Simulation summary

| formula | space group | functional | result |
|---|---|---|---|
| La2SiO4Se | Pbcm | DFT-r2SCAN | electron Frohlich coupling 6.30; mean longitudinal polar phonon 35 meV |
| LBO (lithium triborate) | Pna21, #33 | DFT-r2SCAN | electron Frohlich coupling 2.34; electron polaron binding 240 meV; electron polaron mass 1.3 m_e; hole Frohlich coupling 5.96; mean longitudinal polar phonon 100 meV |